{"compound": "non-crystalline SiO2 with 4.1 surface OH groups per square nanometer", "system": "reaction Ru(acac)2(CO)2 → Ru(acac)2(CO)* + CO (Ru(acac)2(CO)2 = bis(acetylacetonato)dicarbonylruthenium), 1.45 nm² cell", "method": "optB88-vdW//r2SCAN+rVV10", "remark": "not checked against measurements; one patch of a glass that a learned potential made; the slab has a lower form", "E(adsorbed products) − E(separated reactants) [eV]": -0.11, "ΔE, separated reactants → separated products [eV]": 0.18, "reaction energy for desorption of the gaseous product [eV]": 0.29}
{"compound": "polar o-phase (Pca21) HfO2 (001) film with 6 layers of metal ions and vacuum on both sides", "system": "polar axis c, with 1 × (Cl⁻ added on the positive face and H⁺ added on the negative face) per 26 Å² cell", "method": "one-shot HSE06 on r2SCAN+rVV10 orbitals and geometries", "remark": "this method missed its lab check; sensitive to the arrangement of H; the k-mesh can miss a band edge", "ionisation energy from the bulk band edge (polarisation's positive face) [eV]": 8.03, "ionisation energy from the bulk band edge (polarisation's negative face) [eV]": 7.64}
{"compound": "Al at the Σ9 (221)[1-10] symmetric tilt grain boundary in bcc Mo", "system": "1.12 solute atoms per nm²", "method": "RPBE", "remark": "the same calculation in r2SCAN missed its lab check", "energy change on moving the solute from its most stable bulk Mo site to the most stable segregation site (negative if bound) [eV]": -0.48}
{"compound": "hydrogen interstitial (H_i) in low-density amorphous InGaZnO4, density 4.75 g/cc", "system": "168-atom sample no. 2", "method": "HSE06 (relaxed in HSE06) + transition-state theory with r2SCAN prefactors", "remark": "a learned potential made the glass; the activation energy is too high, to judge by measurements", "diffusion activation energy of the defect (charge state +1, 100–400 °C) [eV]": 1.65, "log D0 (base 10, D0 in cm²/s) from the Arrhenius relation D = D0 exp(-Ea/kT), q = +1, 100 to 400 °C": -1.3}